{"compound": "Sr2LaMg3Pd6Hg3", "space_group": "F222", "method": "AM05", "remark": "doubtful: it includes the strain energy of another functional's geometry", "ΔEf [eV/atom]": -0.5}
{"compound": "LaGa2Al4", "space_group": "Cmmm", "system": "(100) surface, 4.2 Å film", "method": "r2SCAN+SOC", "theoretical Eg [eV]": 0.0}